First-principles data

reaction Ru(chd)(CO)3* → Ru(chd)(CO)2* + CO* on Ru(0001) precovered with 1.3 chd per nm², 1.59 nm² cell, chd: 1,3-cyclohexadiene / harmonic transition-state theory on r2SCAN+rVV10//rev-vdW-DF2 (remark: the same calculation in rev-vdW-DF2 missed its lab check on clean surfaces' barriers; the search may have missed a lower arrangement of the layer; may be too fast, as any rise to the separated fragments isn't counted) / log10(k_f/s⁻¹) at 200 °C 7.9 / log10(k_f/s⁻¹) at 300 °C 8.9 / log10(k_f/s⁻¹) at 400 °C 9.7 / decadic logarithm of the reactive sticking coefficient at 300 °C in the absence of blocking by the layer 0.0
decomposition of surface-bound H2 to 2 surface-bound hydrogen atoms on the Mo(321) facet / harmonic transition-state theory on optB88-vdW//rev-vdW-DF2 (remark: the same calculation in rev-vdW-DF2 missed its lab check on barriers; it probably has a faster way to split) / log10(k_f/s⁻¹) at 200 °C 13.0 / log10(k_f/s⁻¹) at 300 °C 13.1 / log10(k_f/s⁻¹) at 400 °C 13.1 / log10 of the reverse rate coefficient in s⁻¹ per surface site at 300 °C, for unit coverages of the reacting species 3.6 / log10 of the probability of reaction per surface impingement from the gas at 300 °C 0.0
SiH2CH3(ads) → SiHCH3(ads) + H(ads) on hexagonal MoSi2(10-11) (Si termination) / harmonic transition-state theory on optB88-vdW//rev-vdW-DF2 (remark: the same calculation in rev-vdW-DF2 missed its lab check on barriers) / log10(k_f/s⁻¹) at 200 °C 10.2 / log10(k_f/s⁻¹) at 300 °C 10.6 / log10(k_f/s⁻¹) at 400 °C 11.0 / log10 of the reverse rate coefficient in s⁻¹ per surface site at 300 °C, for unit coverages of the reacting species 7.2
the reaction CH2CHCH* → CHCHCH* + H* on Hf/N-terminated HfN(100) / harmonic transition-state theory on rev-vdW-DF2 (remark: this method missed its lab check on barriers; the program warned about an electronic state) / log10(k_f/s⁻¹) at 200 °C 3.6 / log10(k_f/s⁻¹) at 300 °C 5.2 / log10(k_f/s⁻¹) at 400 °C 6.3 / log10 of the reverse rate coefficient in s⁻¹ per surface site at 300 °C, for unit coverages of the reacting species 6.4